Computed values

DFT (PBEsol) run on MgSc2HfO6 [R3], neutral Sc vacancy (site 1 of 2), 40-atom cell, from the pure elements finished: defect formation energy = 13.15 eV
r2SCAN+D3(BJ)-ATM run on tetragonal TaVW4Mo2 [P-4m2, #115], neutral Ta-on-vanadium antisite defect (Ta_V), 32-atom cell, from the pure elements finished: defect formation energy = -0.06 eV
r2SCAN+SOC run on trigonal Ga6TeSe5 [P3m1, #156], neutral Ga vacancy (VGa) (site 5 of 6), 36-atom cell, from the pure elements (remark: doubtful: it includes the strain energy of another functional's geometry) finished: defect formation energy = 2.53 eV
r2SCAN meta-GGA run on hexagonal Au4Ag7 [P-6m2, #187], neutral Au vacancy (VAu) (10-fold site), 33-atom cell, Au-rich finished: defect formation energy = 0.81 eV
vdW-DF-C09 run on Pb3SnSSe3 [Amm2], neutral Sn-on-S antisite, 32-atom cell, from the pure elements (remark: doubtful: it includes the strain energy of another functional's geometry) finished: defect formation energy = 2.68 eV
vdW-DF-C09 run on CrRh2Se4 [P-1], neutral Rh vacancy, 28-atom cell, from the pure elements (remark: doubtful: it includes the strain energy of another functional's geometry) finished: defect formation energy = 0.23 eV
r2SCAN+SOC run on cubic Ba4Pd3 [I-43d, #220], neutral Ba vacancy (VBa), 28-atom cell, Ba-rich (remark: doubtful: it includes the strain energy of another functional's geometry) finished: defect formation energy = 1.68 eV
r2SCAN meta-GGA run on Ga7AlP8 [R3m], neutral Ga vacancy (site 4 of 7), 48-atom cell, from the pure elements finished: defect formation energy = 4.88 eV